Simulation summary

r2SCAN+rVV10 predicts that IrBiBr$_6$ in C2 has an iridium electric field gradient (V$_{zz}$) of -2.17 ×10²¹ V/m² and an EFG asymmetry parameter η at the Ir site of 0.99. r²SCAN predicts that HgKP$_3$O$_9$ in P2$_1$2$_1$2$_1$ has a mercury electric field gradient (V$_{zz}$) of 15.9 ×10²¹ V/m², an EFG asymmetry parameter η at the Hg site of 0.25, a magnitude of the Hg quadrupole coupling constant of 149 MHz and a Hg NQR frequency ν$_{NQR}$ (highest line) of 75.4 MHz. r²SCAN gives ZnPtHf$_2$ in P4/mmm a hafnium electric field gradient (V$_{zz}$) of -2.49 ×10²¹ V/m², a magnitude of the Hf quadrupole coupling constant of 203 MHz, a Hf NQR frequency ν$_{NQR}$ (highest line) of 43.5 MHz, a platinum electric field gradient (V$_{zz}$) of -18.0 ×10²¹ V/m² and an EFG asymmetry parameter η at the Pt site of 0.00. r2SCAN+rVV10 gives IrAt3 in C2/m an iridium electric field gradient (V$_{zz}$) of 3.75 ×10²¹ V/m², an EFG asymmetry parameter η at the Ir site of 0.08, a magnitude of the Ir quadrupole coupling constant of 74.0 MHz and an Ir NQR frequency ν$_{NQR}$ (highest line) of 37.0 MHz. r²SCAN gives CoIr$_2$Si in Cmcm an iridium electric field gradient (V$_{zz}$) of -3.74 ×10²¹ V/m², an EFG asymmetry parameter η at the Ir site of 0.18, a magnitude of the Ir quadrupole coupling constant of 73.9 MHz, an Ir NQR frequency ν$_{NQR}$ (highest line) of 37.1 MHz and an EFG asymmetry parameter η at the Co site of 0.02. r²SCAN predicts that Au$_2$NaCs$_2$ in C2/c has a gold electric field gradient (V$_{zz}$) of -16.1 ×10²¹ V/m², an EFG asymmetry parameter η at the Au site of 0.79, a magnitude of the Au quadrupole coupling constant of 213 MHz and an Au NQR frequency ν$_{NQR}$ (highest line) of 117 MHz. r²SCAN predicts that Sc2IrSi3 in Cm has an iridium electric field gradient (V$_{zz}$) of -10.2 ×10²¹ V/m², an EFG asymmetry parameter η at the Ir site of 0.84, a magnitude of the Ir quadrupole coupling constant of 201 MHz and an Ir NQR frequency ν$_{NQR}$ (highest line) of 111 MHz. r²SCAN gives Sn$_{10}$Ir$_4$La$_5$ in P4/mbm an iridium electric field gradient (V$_{zz}$) of 8.20 ×10²¹ V/m², an EFG asymmetry parameter η at the Ir site of 0.94, a magnitude of the Ir quadrupole coupling constant of 162 MHz and an Ir NQR frequency ν$_{NQR}$ (highest line) of 92.1 MHz. r²SCAN gives SnInPt$_2$ in Pmmn a platinum electric field gradient (V$_{zz}$) of -29.7 ×10²¹ V/m² and an EFG asymmetry parameter η at the Pt site of 0.02. r²SCAN gives Pt$_7$Ca$_2$SrB$_2$ in R$\bar{3}$m a boron electric field gradient (V$_{zz}$) of -0.16 ×10²¹ V/m², a magnitude of the B quadrupole coupling constant of 0.153 MHz and a B NQR frequency ν$_{NQR}$ (highest line) of 0.077 MHz. r²SCAN predicts that In$_2$PdSr$_8$ in C2/m has a palladium electric field gradient (V$_{zz}$) of 3.42 ×10²¹ V/m², an EFG asymmetry parameter η at the Pd site of 0.58, a magnitude of the Pd quadrupole coupling constant of 54.6 MHz, a Pd NQR frequency ν$_{NQR}$ (highest line) of 15.5 MHz, an indium electric field gradient (V$_{zz}$) of -7.70 ×10²¹ V/m² and an EFG asymmetry parameter η at the In site of 0.70. r²SCAN gives Cu$_3$IrY$_4$ in Pmm2 an iridium electric field gradient (V$_{zz}$) of -16.5 ×10²¹ V/m², an EFG asymmetry parameter η at the Ir site of 0.29, a magnitude of the Ir quadrupole coupling constant of 326 MHz and an Ir NQR frequency ν$_{NQR}$ (highest line) of 165 MHz.